formula	case	theory	remark	result
HfF4(100) surface	ligand transfer F* + CH3COOH → CH3COO* + HF, which hands CH3COO to a top Hf atom (originally bonded to 6 F), 1.52 nm² cell	RPBE//r2SCAN+rVV10	r2SCAN+rVV10 missed its lab check on barriers; the product has a lower form	E_a,overall (largest rise from any state to a later one, incl. desorption) 1.23 eV
outward B diffusion at the Ni-terminated (100) surface of δ-Ni2Si	axes b < a < c, 1.9 B atoms/nm², from its most stable site up to 2.15 Å deep to that on the surface	BEEF-vdW on rescaled rev-vdW-DF2 geometries	not checked against measurements	effective barrier for the overall process, ZPE not included 1.23 eV
amorphous Al2O3 with 7.2×10¹⁴ F atoms/cm²	ligand transfer F* + SiCl3(CH3) → Cl* + SiFCl2(CH3), which hands Cl to a top Al atom (originally bonded to 2 O and 2 F), 1.11 nm² cell	ωB97M-V//r2SCAN+rVV10	r2SCAN+rVV10 missed its lab check on barriers; a more strongly bound state lies off this path; one patch of a glass that a learned potential made; the barrier may be largely the molecule's release from another site; the surface is metastable, as it has a lower form	E_a,overall (largest rise from any state to a later one, incl. desorption) 0.72 eV
inward migration of oxygen at the Si/Ti-terminated (0001) surface of Ti5Si3	2.1 O atoms/nm², from its most stable site on the surface to that up to 2.15 Å deep	RPBE on rescaled rev-vdW-DF2 geometries	not checked against measurements	effective barrier for the overall process, ZPE not included 1.26 eV
hydroxylated monoclinic ZrO2(-111) with 4.5 bridging OH/nm²	reaction O-H* + SiH2(NEt2)2 → O-SiH2(NEt2)* + HNEt2 (first ligand exchange), 1.33 nm² cell	HSE06-D3(BJ)//r2SCAN+rVV10	r2SCAN+rVV10 missed its lab check on barriers; a higher saddle may lie on the way; the path ends above the lowest product, and the step's own rise may be far lower	E_a,overall incl. desorption (largest energy increase from any state to a later one) 1.50 eV
outward diffusion of O at the W(100) surface	1.2 O atoms/nm², from its most stable site up to 2.15 Å deep to that on the surface	rev-vdW-DF2	this method missed its lab check	effective barrier for the overall process, ZPE not included 0.69 eV; zero-point energy correction to the barrier 0.02 eV; pre-exponential factor at 300 °C 2.4e+12 s⁻¹
β-ZrF4(-111)	ligand transfer F* + Ga(CH3)3 → CH3* + GaF(CH3)2, which hands CH3 to a top Zr atom (originally bonded to 6 F), 1.80 nm² cell	r2SCAN+rVV10	this method missed its lab check on barriers; a higher saddle may lie on the way; a lower path may exist; a more strongly bound state lies off this path	E_a,overall (largest rise from any state to a later one, incl. desorption) 1.74 eV
H diffusing inward at the Al-terminated γ-TiAl(110) surface	indices of the four-atom cell, 1.5 H atoms/nm², from its most stable site up to 2.15 Å deep to that 2.15 to 5 Å deep	rev-vdW-DF2	not checked against measurements	effective barrier for the overall process, ZPE not included 0.47 eV; zero-point energy correction to the barrier 0.06 eV; pre-exponential factor at 300 °C 5.7e+12 s⁻¹